First-principles data

## amorphous In-Ga-Zn oxide (In:Ga:Zn = 1:3:6), O atom (bonded to 4 Zn; 3.52 Å from the defect) at interstitial H (charge -1; as a hydroxyl; nearest metals Zn at 2.4 Å, Zn at 2.5 Å, Zn at 2.6 Å, Ga at 2.6 Å and Zn at 3.0 Å)
LAK on r2SCAN geometries results
remark: such values missed their lab check; a learned potential made the glass; metals trap two of the electrons, and in HSE06 such forms are almost never as stable as charge +1; includes a lasting rearrangement of the glass
quadrupole coupling C_Q of ¹⁷O: -2.17 MHz

## a-InGaZnO4 obtained at a quenching rate of 270 K ps⁻¹, O atom (bonded to 1 In, 1 Ga and 2 Zn; to 1 Ga and 2 Zn without the defect; 3.12 Å from the defect) at interstitial H (charge -1; as a hydroxyl; nearest metals Ga at 2.4 Å, In at 2.6 Å, In at 2.6 Å, Zn at 3.0 Å and Ga at 3.2 Å)
HSE06 on r2SCAN geometries results
remark: such values missed their lab check; a learned potential made the glass; it may ionize in a larger cell; metals trap two of the electrons, and in HSE06 such forms are almost never as stable as charge +1; includes a lasting rearrangement of the glass
quadrupole coupling C_Q of ¹⁷O: -3.88 MHz

## a-InGaZnO (In:Ga:Zn = 5:1:6), O atom (bonded to 3 In and 1 Ga at 1.90 to 2.41 Å), melt-quench model no. 3, without defects
HSE06 on r2SCAN geometries results
remark: such values missed their lab check; a learned potential made the glass
quadrupole coupling C_Q of ¹⁷O: 2.85 MHz

## a-InGaZnO (In:Ga:Zn = 5:1:3), O atom (bonded to 1 In, 1 Ga and 1 Zn at 1.85 to 2.10 Å), melt-quench model no. 4, without defects
HSE06 on r2SCAN geometries results
remark: such values missed their lab check; a learned potential made the glass
quadrupole coupling C_Q of ¹⁷O: 4.83 MHz

## a-In-Zn-O (cation ratio In:Zn = 1:1), O atom (bonded to 2 In and 2 Zn; 3.53 Å from the defect) at an O vacancy (charge 0; the missing O was bonded to 1 In and 3 Zn; nearest metals Zn at 1.5 Å, Zn at 1.7 Å, Zn at 1.7 Å, Zn at 2.7 Å and In at 3.0 Å)
r2SCAN results
remark: such values missed their lab check; a learned potential made the glass; it may ionize in a larger cell; includes a lasting rearrangement of the glass; the sign means little, as η is near 1
quadrupole coupling C_Q of ¹⁷O: 1.00 MHz
field-gradient asymmetry η: 0.91

## a-In-Zn-O (cation ratio In:Zn = 1:2), O atom (bonded to 2 In and 3 Zn; 3.07 Å from the defect) at interstitial H (charge +1; as a hydroxyl; nearest metals Zn at 2.5 Å, In at 2.5 Å, In at 2.7 Å, In at 2.7 Å and In at 2.8 Å)
LAK on r2SCAN geometries results
remark: such values missed their lab check; a learned potential made the glass
quadrupole coupling C_Q of ¹⁷O: 2.51 MHz

## amorphous In-Ga-Zn oxide (In:Ga:Zn = 3:1:1), O atom (bonded to 1 In and 2 Ga; 3.30 Å from the defect) at an O vacancy (charge 0; the missing O was bonded to 3 In and 1 Ga; nearest metals Ga at 1.6 Å, In at 1.8 Å, In at 2.4 Å, In at 2.7 Å and In at 3.4 Å)
r2SCAN results
remark: such values missed their lab check; a learned potential made the glass
quadrupole coupling C_Q of ¹⁷O: 5.57 MHz
field-gradient asymmetry η: 0.33

## a-InGaZnO (In:Ga:Zn = 2:2:1), O atom (bonded to 2 Ga and 1 Zn; 2.99 Å from the defect) at interstitial H (charge -1; as H on metal; nearest metals In at 1.8 Å, Ga at 1.9 Å, Zn at 3.3 Å, In at 3.4 Å and In at 3.4 Å)
HSE06 on r2SCAN geometries results
remark: such values missed their lab check; a learned potential made the glass; usually not the lowest form at this charge; includes a lasting rearrangement of the glass
quadrupole coupling C_Q of ¹⁷O: 5.51 MHz

## a-InGaZnO (In:Ga:Zn = 4:2:3), O atom (bonded to 3 In and 1 Zn; 3.83 Å from the defect) at interstitial H (charge -1; as H on metal; nearest metals Zn at 1.6 Å, In at 2.1 Å, In at 2.9 Å, In at 3.0 Å and In at 3.1 Å)
LAK on r2SCAN geometries results
remark: such values missed their lab check; a learned potential made the glass; usually not the lowest form at this charge
quadrupole coupling C_Q of ¹⁷O: 2.44 MHz

## a-InGaZnO (In:Ga:Zn = 1:1:4), O atom (bonded to 1 In, 1 Ga and 1 Zn; 3.31 Å from the defect) at an O vacancy (charge +2; the missing O was bonded to 1 In and 3 Zn; nearest metals In at 2.0 Å, Zn at 2.4 Å, Zn at 2.4 Å, Zn at 2.5 Å and Zn at 3.1 Å)
LAK on r2SCAN geometries results
remark: such values missed their lab check; a learned potential made the glass
quadrupole coupling C_Q of ¹⁷O: 4.46 MHz